Relaxed structures from a DFT study of Al(CH3CH(CH2)CH3)(Me-amd) adsorbed on Al-terminated NiAl(100)

They can include metastable forms and reference structures, such as a clean host or a free molecule. Learned potentials proposed many of the starting structures, and made any amorphous part.

A slab (Al73C8H18N2Ni54), relaxed in rev-vdW-DF2 with the first 72 atoms held:
155
Lattice="12.2214 0 0 0 12.2214 0 0 0 27.5" pbc="T T F"
Al 2.037 0 6
Al 6.111 0 6
Al 10.184 0 6
Al 0 2.037 6
Al 4.074 2.037 6
Al 8.148 2.037 6
Al 2.037 4.074 6
Al 6.111 4.074 6
Al 10.184 4.074 6
Al 0 6.111 6
Al 4.074 6.111 6
Al 8.148 6.111 6
Al 2.037 8.148 6
Al 6.111 8.148 6
Al 10.184 8.148 6
Al 0 10.184 6
Al 4.074 10.184 6
Al 8.148 10.184 6
Ni 0 0 7.44
Ni 4.074 0 7.44
Ni 8.148 0 7.44
Ni 2.037 2.037 7.44
Ni 6.111 2.037 7.44
Ni 10.184 2.037 7.44
Ni 0 4.074 7.44
Ni 4.074 4.074 7.44
Ni 8.148 4.074 7.44
Ni 2.037 6.111 7.44
Ni 6.111 6.111 7.44
Ni 10.184 6.111 7.44
Ni 0 8.148 7.44
Ni 4.074 8.148 7.44
Ni 8.148 8.148 7.44
Ni 2.037 10.184 7.44
Ni 6.111 10.184 7.44
Ni 10.184 10.184 7.44
Al 2.037 0 8.881
Al 6.111 0 8.881
Al 10.184 0 8.881
Al 0 2.037 8.881
Al 4.074 2.037 8.881
Al 8.148 2.037 8.881
Al 2.037 4.074 8.881
Al 6.111 4.074 8.881
Al 10.184 4.074 8.881
Al 0 6.111 8.881
Al 4.074 6.111 8.881
Al 8.148 6.111 8.881
Al 2.037 8.148 8.881
Al 6.111 8.148 8.881
Al 10.184 8.148 8.881
Al 0 10.184 8.881
Al 4.074 10.184 8.881
Al 8.148 10.184 8.881
Ni 0 0 10.321
Ni 4.074 0 10.321
Ni 8.148 0 10.321
Ni 2.037 2.037 10.321
Ni 6.111 2.037 10.321
Ni 10.184 2.037 10.321
Ni 0 4.074 10.321
Ni 4.074 4.074 10.321
Ni 8.148 4.074 10.321
Ni 2.037 6.111 10.321
Ni 6.111 6.111 10.321
Ni 10.184 6.111 10.321
Ni 0 8.148 10.321
Ni 4.074 8.148 10.321
Ni 8.148 8.148 10.321
Ni 2.037 10.184 10.321
Ni 6.111 10.184 10.321
Ni 10.184 10.184 10.321
Al 2.048 0.001 11.775
Al 0.021 2.036 11.768
Al 4.068 2.037 11.774
Al 8.165 2.039 11.781
Al 2.049 4.072 11.775
Al 6.109 4.096 11.777
Al 10.181 4.083 11.767
Al 4.088 6.109 11.79
Al 8.128 6.116 11.793
Al 12.21 6.117 11.753
Al 2.033 8.147 11.757
Al 6.105 8.148 11.811
Al 10.18 8.148 11.764
Al 4.088 10.186 11.79
Al 8.128 10.181 11.793
Al 12.211 10.177 11.752
Al 6.109 12.199 11.775
Al 10.181 12.212 11.768
Ni 6.121 2.037 13.163
Ni 10.248 2.034 13.205
Ni 0.009 4.095 13.229
Ni 8.111 4.087 13.248
Ni 1.992 6.133 13.171
Ni 10.202 6.134 13.22
Ni 8.15 8.152 13.232
Ni 1.992 10.16 13.173
Ni 10.201 10.164 13.216
Ni 0.005 12.196 13.233
Ni 8.111 12.215 13.241
Ni 4.117 0.016 13.271
Ni 2.038 2.037 13.273
Ni 4.117 4.058 13.273
Ni 4.057 8.147 13.252
Ni 12.206 8.146 13.267
Ni 6.093 6.052 13.418
Ni 6.098 10.244 13.419
Al 0.012 2.035 14.627
Al 4.027 2.037 14.639
Al 8.297 2.039 14.618
Al 2.038 4.115 14.606
Al 10.189 4.091 14.585
Al 0.003 6.108 14.627
Al 3.988 6.103 14.617
Al 8.188 6.109 14.646
Al 2.025 8.146 14.629
Al 6.111 8.148 14.639
Al 10.164 8.149 14.64
Al 0.001 10.183 14.625
Al 3.99 10.193 14.617
Al 8.192 10.195 14.65
Al 2.039 12.179 14.604
Al 10.184 12.203 14.598
Al 6.124 0.135 14.732
Al 6.124 3.939 14.733
C 4.845 2.035 16.51
N 5.815 0.821 16.574
N 5.814 3.252 16.576
Al 7.331 2.033 16.953
H 4.536 4.808 17.332
H 4.563 11.474 17.348
H 10.373 2.161 17.424
H 6.287 5.074 17.511
H 6.317 11.237 17.526
H 3.184 1.149 17.561
C 3.835 2.033 17.644
H 3.178 2.913 17.561
C 5.496 4.309 17.559
C 5.515 11.991 17.568
H 8.99 4.337 17.746
C 10.463 2.106 18.524
H 5.473 0.159 18.597
H 5.456 3.929 18.591
H 4.282 2.035 18.654
H 10.577 1.044 18.793
C 7.952 1.957 18.843
H 11.388 2.633 18.808
C 9.116 4.21 18.839
H 8.079 0.889 19.103
H 10.018 4.773 19.126
C 9.237 2.727 19.198
H 8.251 4.677 19.334
H 7.117 2.317 19.477
H 9.395 2.664 20.293

A slab (Al73C8H18N2Ni54), relaxed in rev-vdW-DF2 with the first 72 atoms held:
155
Lattice="12.2214 0 0 0 12.2214 0 0 0 27.5" pbc="T T F"
Al 2.037 0 6
Al 6.111 0 6
Al 10.184 0 6
Al 0 2.037 6
Al 4.074 2.037 6
Al 8.148 2.037 6
Al 2.037 4.074 6
Al 6.111 4.074 6
Al 10.184 4.074 6
Al 0 6.111 6
Al 4.074 6.111 6
Al 8.148 6.111 6
Al 2.037 8.148 6
Al 6.111 8.148 6
Al 10.184 8.148 6
Al 0 10.184 6
Al 4.074 10.184 6
Al 8.148 10.184 6
Ni 0 0 7.44
Ni 4.074 0 7.44
Ni 8.148 0 7.44
Ni 2.037 2.037 7.44
Ni 6.111 2.037 7.44
Ni 10.184 2.037 7.44
Ni 0 4.074 7.44
Ni 4.074 4.074 7.44
Ni 8.148 4.074 7.44
Ni 2.037 6.111 7.44
Ni 6.111 6.111 7.44
Ni 10.184 6.111 7.44
Ni 0 8.148 7.44
Ni 4.074 8.148 7.44
Ni 8.148 8.148 7.44
Ni 2.037 10.184 7.44
Ni 6.111 10.184 7.44
Ni 10.184 10.184 7.44
Al 2.037 0 8.881
Al 6.111 0 8.881
Al 10.184 0 8.881
Al 0 2.037 8.881
Al 4.074 2.037 8.881
Al 8.148 2.037 8.881
Al 2.037 4.074 8.881
Al 6.111 4.074 8.881
Al 10.184 4.074 8.881
Al 0 6.111 8.881
Al 4.074 6.111 8.881
Al 8.148 6.111 8.881
Al 2.037 8.148 8.881
Al 6.111 8.148 8.881
Al 10.184 8.148 8.881
Al 0 10.184 8.881
Al 4.074 10.184 8.881
Al 8.148 10.184 8.881
Ni 0 0 10.321
Ni 4.074 0 10.321
Ni 8.148 0 10.321
Ni 2.037 2.037 10.321
Ni 6.111 2.037 10.321
Ni 10.184 2.037 10.321
Ni 0 4.074 10.321
Ni 4.074 4.074 10.321
Ni 8.148 4.074 10.321
Ni 2.037 6.111 10.321
Ni 6.111 6.111 10.321
Ni 10.184 6.111 10.321
Ni 0 8.148 10.321
Ni 4.074 8.148 10.321
Ni 8.148 8.148 10.321
Ni 2.037 10.184 10.321
Ni 6.111 10.184 10.321
Ni 10.184 10.184 10.321
Al 0.006 2.025 11.753
Al 4.067 2.026 11.752
Al 8.147 2.057 11.768
Al 2.037 4.07 11.757
Al 6.111 4.084 11.775
Al 10.183 4.086 11.775
Al 4.075 6.125 11.79
Al 8.148 6.105 11.774
Al 12.22 6.125 11.79
Al 2.037 8.142 11.811
Al 6.089 8.146 11.775
Al 10.207 8.146 11.777
Al 0.005 10.165 11.794
Al 4.071 10.165 11.793
Al 8.149 10.202 11.781
Al 2.037 12.216 11.764
Al 6.101 12.218 11.768
Al 10.194 12.217 11.767
Ni 0.023 0.017 13.221
Ni 4.053 0.017 13.215
Ni 8.145 0.063 13.205
Ni 6.085 2.042 13.233
Ni 10.206 2.046 13.229
Ni 0.022 4.029 13.171
Ni 4.049 4.029 13.173
Ni 8.147 8.158 13.164
Ni 6.104 10.149 13.241
Ni 10.197 10.147 13.248
Ni 2.042 10.187 13.233
Ni 2.035 2.022 13.266
Ni 8.147 4.074 13.273
Ni 2.036 6.093 13.251
Ni 6.126 6.154 13.27
Ni 10.168 6.154 13.273
Ni 4.133 8.135 13.418
Ni 12.162 8.13 13.418
Al 6.092 -0.001 14.599
Al 10.202 0.004 14.585
Al 4.072 2.038 14.624
Al 8.146 2.048 14.628
Al 12.219 2.04 14.627
Al 2.035 4.061 14.629
Al 6.067 4.076 14.604
Al 10.225 4.075 14.606
Al 4.081 6.028 14.616
Al 12.213 6.025 14.617
Al 8.146 6.063 14.639
Al 2.038 8.148 14.639
Al 4.085 10.228 14.65
Al 12.22 10.225 14.646
Al 8.15 10.334 14.619
Al 2.039 12.201 14.64
Al 6.244 8.16 14.731
Al 10.048 8.16 14.734
C 8.142 6.882 16.51
N 9.361 7.849 16.577
N 6.928 7.852 16.573
Al 8.142 9.367 16.953
H 5.359 6.601 17.348
H 10.912 6.566 17.333
H 8.312 0.187 17.433
H 11.183 8.316 17.513
H 5.123 8.356 17.523
H 7.253 5.221 17.56
H 9.016 5.213 17.562
C 8.138 5.871 17.644
C 10.416 7.528 17.56
C 5.876 7.553 17.567
H 10.465 10.991 17.77
C 8.252 0.276 18.532
H 6.265 7.513 18.596
H 10.035 7.489 18.593
H 8.139 6.318 18.654
H 7.19 0.408 18.794
H 8.793 1.191 18.822
C 8.058 9.988 18.843
C 10.33 11.115 18.862
H 6.989 10.133 19.093
C 8.845 11.259 19.208
H 10.906 12.005 19.16
H 10.777 10.239 19.358
H 8.397 9.147 19.48
H 8.775 11.415 20.303

A slab (Al73C8H18N2Ni54), relaxed in rev-vdW-DF2 with the first 72 atoms held:
155
Lattice="12.2214 0 0 0 12.2214 0 0 0 27.5" pbc="T T F"
Al 2.037 0 6
Al 6.111 0 6
Al 10.184 0 6
Al 0 2.037 6
Al 4.074 2.037 6
Al 8.148 2.037 6
Al 2.037 4.074 6
Al 6.111 4.074 6
Al 10.184 4.074 6
Al 0 6.111 6
Al 4.074 6.111 6
Al 8.148 6.111 6
Al 2.037 8.148 6
Al 6.111 8.148 6
Al 10.184 8.148 6
Al 0 10.184 6
Al 4.074 10.184 6
Al 8.148 10.184 6
Ni 0 0 7.44
Ni 4.074 0 7.44
Ni 8.148 0 7.44
Ni 2.037 2.037 7.44
Ni 6.111 2.037 7.44
Ni 10.184 2.037 7.44
Ni 0 4.074 7.44
Ni 4.074 4.074 7.44
Ni 8.148 4.074 7.44
Ni 2.037 6.111 7.44
Ni 6.111 6.111 7.44
Ni 10.184 6.111 7.44
Ni 0 8.148 7.44
Ni 4.074 8.148 7.44
Ni 8.148 8.148 7.44
Ni 2.037 10.184 7.44
Ni 6.111 10.184 7.44
Ni 10.184 10.184 7.44
Al 2.037 0 8.881
Al 6.111 0 8.881
Al 10.184 0 8.881
Al 0 2.037 8.881
Al 4.074 2.037 8.881
Al 8.148 2.037 8.881
Al 2.037 4.074 8.881
Al 6.111 4.074 8.881
Al 10.184 4.074 8.881
Al 0 6.111 8.881
Al 4.074 6.111 8.881
Al 8.148 6.111 8.881
Al 2.037 8.148 8.881
Al 6.111 8.148 8.881
Al 10.184 8.148 8.881
Al 0 10.184 8.881
Al 4.074 10.184 8.881
Al 8.148 10.184 8.881
Ni 0 0 10.321
Ni 4.074 0 10.321
Ni 8.148 0 10.321
Ni 2.037 2.037 10.321
Ni 6.111 2.037 10.321
Ni 10.184 2.037 10.321
Ni 0 4.074 10.321
Ni 4.074 4.074 10.321
Ni 8.148 4.074 10.321
Ni 2.037 6.111 10.321
Ni 6.111 6.111 10.321
Ni 10.184 6.111 10.321
Ni 0 8.148 10.321
Ni 4.074 8.148 10.321
Ni 8.148 8.148 10.321
Ni 2.037 10.184 10.321
Ni 6.111 10.184 10.321
Ni 10.184 10.184 10.321
Al 2.033 0.013 11.776
Al 10.187 0.011 11.777
Al 0 2.027 11.777
Al 4.072 2.052 11.79
Al 8.148 2.052 11.791
Al 2.06 4.072 11.777
Al 6.11 4.067 11.81
Al 10.163 4.071 11.775
Al 0.003 6.123 11.776
Al 4.08 6.093 11.793
Al 8.143 6.093 11.791
Al 2.049 8.144 11.765
Al 6.109 8.143 11.767
Al 10.171 8.145 11.766
Al 4.08 10.172 11.754
Al 8.14 10.174 11.753
Al 12.22 10.209 11.768
Al 6.11 12.218 11.757
Ni 0 4.079 13.162
Ni 2.055 6.077 13.247
Ni 6.118 6.111 13.228
Ni 10.174 6.079 13.235
Ni 4.091 8.167 13.235
Ni 8.129 8.166 13.223
Ni 12.215 8.207 13.175
Ni 2.055 10.195 13.227
Ni 10.161 10.189 13.235
Ni 4.095 12.18 13.168
Ni 8.124 12.179 13.171
Ni 6.108 2.02 13.257
Ni 2.021 2.082 13.276
Ni 10.2 2.081 13.271
Ni 6.108 10.169 13.266
Ni 0 12.213 13.289
Ni 4.016 4.055 13.416
Ni 8.205 4.063 13.416
Al 2.079 0.001 14.608
Al 10.14 0.003 14.605
Al 4.064 1.952 14.621
Al 8.156 1.955 14.617
Al 12.22 1.991 14.643
Al 6.112 4.077 14.64
Al 4.076 6.148 14.645
Al 0.001 6.26 14.595
Al 6.112 8.125 14.64
Al 10.175 8.147 14.604
Al 2.038 8.155 14.584
Al 4.07 10.193 14.626
Al 8.145 10.189 14.623
Al 12.219 10.177 14.64
Al 6.109 12.208 14.628
Al 1.902 4.089 14.736
Al 10.316 4.088 14.729
Al 8.159 6.155 14.65
C 12.215 2.817 16.513
N 1.208 3.789 16.58
N 10.998 3.784 16.573
Al 12.204 5.303 16.924
H 2.761 2.535 17.38
H 9.437 2.537 17.373
H 3.013 4.29 17.535
H 9.195 4.293 17.526
H 0.873 1.153 17.567
H 11.332 1.154 17.563
C 12.213 1.807 17.648
C 2.252 3.494 17.584
C 9.951 3.494 17.577
H 2.369 6.854 17.64
H 0.26 8.134 17.983
H 1.857 3.471 18.611
H 10.346 3.469 18.604
C 2.133 7.31 18.619
H 12.211 2.254 18.657
C 12.115 6.137 18.718
H 2.668 8.272 18.664
C 0.625 7.49 18.808
H 11.042 6.282 18.949
H 2.549 6.654 19.403
H 0.279 5.458 19.505
C 0.331 8.214 20.125
H 0.836 9.193 20.168
H 11.472 8.382 20.251
H 0.68 7.616 20.982

A slab (Al73C8H18N2Ni54), relaxed in rev-vdW-DF2 with the first 72 atoms held:
155
Lattice="12.2214 0 0 0 12.2214 0 0 0 27.5" pbc="T T F"
Al 2.037 0 6
Al 6.111 0 6
Al 10.184 0 6
Al 0 2.037 6
Al 4.074 2.037 6
Al 8.148 2.037 6
Al 2.037 4.074 6
Al 6.111 4.074 6
Al 10.184 4.074 6
Al 0 6.111 6
Al 4.074 6.111 6
Al 8.148 6.111 6
Al 2.037 8.148 6
Al 6.111 8.148 6
Al 10.184 8.148 6
Al 0 10.184 6
Al 4.074 10.184 6
Al 8.148 10.184 6
Ni 0 0 7.44
Ni 4.074 0 7.44
Ni 8.148 0 7.44
Ni 2.037 2.037 7.44
Ni 6.111 2.037 7.44
Ni 10.184 2.037 7.44
Ni 0 4.074 7.44
Ni 4.074 4.074 7.44
Ni 8.148 4.074 7.44
Ni 2.037 6.111 7.44
Ni 6.111 6.111 7.44
Ni 10.184 6.111 7.44
Ni 0 8.148 7.44
Ni 4.074 8.148 7.44
Ni 8.148 8.148 7.44
Ni 2.037 10.184 7.44
Ni 6.111 10.184 7.44
Ni 10.184 10.184 7.44
Al 2.037 0 8.881
Al 6.111 0 8.881
Al 10.184 0 8.881
Al 0 2.037 8.881
Al 4.074 2.037 8.881
Al 8.148 2.037 8.881
Al 2.037 4.074 8.881
Al 6.111 4.074 8.881
Al 10.184 4.074 8.881
Al 0 6.111 8.881
Al 4.074 6.111 8.881
Al 8.148 6.111 8.881
Al 2.037 8.148 8.881
Al 6.111 8.148 8.881
Al 10.184 8.148 8.881
Al 0 10.184 8.881
Al 4.074 10.184 8.881
Al 8.148 10.184 8.881
Ni 0 0 10.321
Ni 4.074 0 10.321
Ni 8.148 0 10.321
Ni 2.037 2.037 10.321
Ni 6.111 2.037 10.321
Ni 10.184 2.037 10.321
Ni 0 4.074 10.321
Ni 4.074 4.074 10.321
Ni 8.148 4.074 10.321
Ni 2.037 6.111 10.321
Ni 6.111 6.111 10.321
Ni 10.184 6.111 10.321
Ni 0 8.148 10.321
Ni 4.074 8.148 10.321
Ni 8.148 8.148 10.321
Ni 2.037 10.184 10.321
Ni 6.111 10.184 10.321
Ni 10.184 10.184 10.321
Al 0.016 6.067 11.748
Al 10.142 8.172 11.742
Al 6.13 0.013 11.753
Al 10.206 0.001 11.823
Al 0.005 2.008 11.807
Al 4.083 2.048 11.753
Al 8.166 2.042 11.778
Al 2.039 4.065 11.786
Al 6.115 4.08 11.767
Al 10.198 4.054 11.792
Al 4.064 6.117 11.789
Al 8.127 6.121 11.786
Al 2.047 8.138 11.755
Al 6.093 8.158 11.78
Al 4.069 10.183 11.764
Al 8.159 10.201 11.793
Al 12.208 10.206 11.773
Al 2.022 12.215 11.781
Ni 12.176 8.108 13.036
Ni 10.197 6.132 13.118
Ni 4.111 0.029 13.165
Ni 8.145 0.041 13.247
Ni 2.081 2.006 13.24
Ni 6.118 2.04 13.24
Ni 4.093 4.063 13.231
Ni 8.175 4.096 13.207
Ni 6.079 6.13 13.25
Ni 2.021 10.155 13.213
Ni 6.088 10.225 13.215
Ni 10.21 2.076 13.325
Ni 0.004 4.06 13.291
Ni 2.009 6.111 13.29
Ni 4.04 8.174 13.304
Ni 8.123 8.163 13.263
Ni 10.216 10.142 13.38
Ni 0.026 12.12 13.427
Al 6.11 0.019 14.627
Al 0.051 2.017 14.636
Al 4.097 2.031 14.629
Al 8.156 2.094 14.632
Al 2.062 4.051 14.63
Al 6.131 4.081 14.599
Al 4.061 6.094 14.65
Al 12.199 6.139 14.632
Al 1.99 8.139 14.603
Al 10.133 8.06 14.613
Al 6.084 8.188 14.627
Al 4.063 10.241 14.61
Al 8.107 10.212 14.625
Al 2.118 12.179 14.63
Al 10.158 0.001 14.662
Al 8.076 6.105 14.689
Al 0.046 9.965 14.66
Al 10.191 4.165 14.759
N 0.759 8.652 16.088
C 12.171 7.372 16.35
N 10.694 7.651 16.462
Al 9.664 5.917 16.725
H 1.874 10.212 16.975
H 10.655 9.659 17.23
C 1.335 9.305 17.294
H 7.33 4.168 17.429
H 1.568 6.432 17.451
C 10.296 8.648 17.488
H 9.196 8.694 17.537
C 0.491 6.633 17.573
H 12.22 5.652 17.669
H 2.061 8.657 17.809
H 7.004 6.69 17.936
H 0.56 9.605 18.014
C 7.445 4.001 18.516
H 0.353 7.172 18.527
H 10.672 8.376 18.488
H 8.091 3.118 18.648
C 9.466 5.527 18.68
H 6.448 3.76 18.919
H 10.112 4.653 18.892
C 7.123 6.45 19.008
C 8.041 5.239 19.189
H 9.9 6.365 19.254
H 6.12 6.26 19.42
H 7.532 7.342 19.51
H 8.1 5.027 20.276
